Calculated properties

[PBEsol on r²SCAN+rVV10 geometries] perovskite SrTiO3 with 1 Ta for Ti and 1 N for O in 4 formula units, lowest arrangement found, stress-free, space group P4, pseudocubic axes a ≤ b ≤ c (remark: not checked against measurements): avg. Sr Born effective charge (BEC, aa component) = 2.53 e, average Born effective charge of Sr along the b axis = 2.53 e, mean Sr Born charge Z* parallel to the c axis = 2.54 e, avg. Ti Born effective charge (BEC, aa component) = 6.97 e, average Born effective charge of Ti along the b axis = 6.97 e, mean Ti Born charge Z* parallel to the c axis = 6.83 e